DFT results

We ran r²SCAN+rVV10 on ZnF₂(100) (rutile structure) covered by Pd(111) (remark: this method failed a lab check: a work of adhesion's change between two substrates) and found that its W_sep is 0.58 J/m2, its work of adhesion (lesser of the work of separation and twice the metal surface energy) is 0.58 J/m2 and its Young contact angle θY is 134 °.
We ran r²SCAN+rVV10 on a CuGaTe₂(110)/cubic CdSe(110) junction and found that its W_sep is 0.93 J/m2, its shortest interfacial contact distance is 2.40 angstrom and its interface dipole is -0.11 eV.
When a Hf(101̄1)/rhombohedral BaTiO₃(112̄0) junction is calculated with r²SCAN+rVV10 (remark: this method failed a lab check: work of separation), the W_sep is 2.67 J/m2.
When an AgCd₂GaS₄(110)/ZnO(101̄0) junction is calculated with r²SCAN+rVV10, the W_sep is 0.88 J/m2, the shortest interfacial contact distance is 2.26 angstrom and the interface dipole is 0.20 eV.
We ran r²SCAN+rVV10 on a FePt(001)/As₂O₅(100) junction (remark: this method failed a lab check: work of separation) and found that its W_sep is 3.78 J/m2.
We ran r²SCAN+rVV10 on a GaP(110)/ilmenite-type CaSnO₃(011̄2) junction and found that its W_sep is 1.23 J/m2, its shortest interfacial contact distance is 1.91 angstrom and its interface dipole is 1.76 eV.
When P-4m2 AlInP2(001) [zincblende (100)] on C2/m Al2O3(100) is calculated with r²SCAN+rVV10, the W_sep is 0.54 J/m2, the shortest interfacial contact distance is 2.35 angstrom and the interface dipole is 0.58 eV.
We ran r²SCAN+rVV10 on a CdP₂(100)/tetragonal ZrO₂(100) junction and found that its W_sep is 0.94 J/m2, its shortest interfacial contact distance is 2.20 angstrom and its interface dipole is 0.68 eV.
When a Sb₂Se₃(100)/LaCuO₂(011̄2) junction is calculated with r²SCAN+rVV10, the W_sep is 0.48 J/m2, the shortest interfacial contact distance is 2.88 angstrom and the interface dipole is 0.28 eV.
We ran r²SCAN+rVV10 on a hexagonal C(0001)/HfGe₂(021) junction and found that its W_sep is 0.34 J/m2, its shortest interfacial contact distance is 3.30 angstrom and its work function difference (film minus the substrate) is -0.39 eV.
When a Co₂Si(101)/BAs(110) junction is calculated with r²SCAN+rVV10 (remark: this method failed a lab check: work of separation), the W_sep is 2.79 J/m2.
We ran r²SCAN+rVV10 on a Ta₃B₂(100)/TiPtGe(110) junction (remark: this method failed a lab check: work of separation) and found that its W_sep is 4.11 J/m2.
When a HfTe₅(010)/TaN(101̄0) (P6̄2m) junction is calculated with r²SCAN+rVV10, the W_sep is 1.28 J/m2, the shortest interfacial contact distance is 2.74 angstrom and the work function difference (film minus the substrate) is -0.20 eV.
We ran r²SCAN+rVV10 on SrO-terminated SrTiO₃(001) (cubic perovskite structure) covered by Zn(0001) (remark: this method failed a lab check: a work of adhesion's change between two substrates) and found that its W_sep is 0.72 J/m2 and its work of adhesion (lesser of the work of separation and twice the metal surface energy) is 0.72 J/m2.
When a ScAl₃N₄(010) [wurtzite (11-20)]/NiPS₃(001) junction is calculated with r²SCAN+rVV10, the W_sep is 0.40 J/m2, the shortest interfacial contact distance is 2.94 angstrom and the interface dipole is -0.12 eV.
When an YB₂(112̄0)/ScAl₃(100) junction is calculated with r²SCAN+rVV10, the W_sep is 2.65 J/m2, the shortest interfacial contact distance is 2.21 angstrom and the work function difference (film minus the substrate) is -1.41 eV.
We ran r²SCAN+rVV10 on a TaIrTe₄(001)/AuSn₄(001) junction and found that its W_sep is 0.46 J/m2, its shortest interfacial contact distance is 3.08 angstrom and its work function difference (film minus the substrate) is 0.28 eV.
We ran r²SCAN+rVV10 on a V₂AlC(101̄0)/HfSiO₄(100) junction (remark: this method failed a lab check: work of separation) and found that its W_sep is 0.76 J/m2.
We ran r²SCAN+rVV10 on Cmc21 Si2N2O(110) on R-3c AlF3(01-12) and found that its W_sep is 0.96 J/m2, its shortest interfacial contact distance is 1.77 angstrom and its interface dipole is 2.06 eV.
We ran r²SCAN+rVV10 on a MnO(100)/PbSe(100) junction and found that its W_sep is 0.72 J/m2, its shortest interfacial contact distance is 2.91 angstrom and its interface dipole is 0.03 eV.
We ran r²SCAN+rVV10 on a MoO₃(100)/SrS(100) junction and found that its W_sep is 0.45 J/m2, its shortest interfacial contact distance is 2.58 angstrom and its interface dipole is 2.06 eV.
When a Mg₄Ta₂O₉(0001)/LiNbO₂(0001) junction is calculated with r²SCAN+rVV10, the W_sep is 2.57 J/m2, the shortest interfacial contact distance is 1.96 angstrom and the interface dipole is 1.00 eV.
We ran r²SCAN+rVV10 on a LaGa₂(0001)/Cr₂O₃(0001) junction (remark: this method failed a lab check: work of separation) and found that its W_sep is 2.57 J/m2.
When a CuAlSe₂(110)/AlGaAs₂(112) [zincblende (110)] junction, coincidence cell 3 is calculated with r²SCAN+rVV10, the W_sep is 1.43 J/m2, the shortest interfacial contact distance is 2.34 angstrom and the interface dipole is 0.13 eV.